reaction Rh(CH3)(CO)2* + H* → Rh(CO)2* + CH4* on the Rh(100) surface; rev-vdW-DF2 (remark: the saddle is only one stage's, and another may be higher; DFT didn't follow the whole path); breaking Rh-C bond distance at the TS: 2.17 Å; C···H distance in the TS geometry (bond making): 1.66 Å; rigid-slab imaginary frequency at the first-order saddle point, given as a positive number: 722 cm^-1; net charge on the adsorbate at the saddle point (Bader partitioning): -0.23 e; E_ZPE(TS) − E_ZPE(IS): 0.03 eV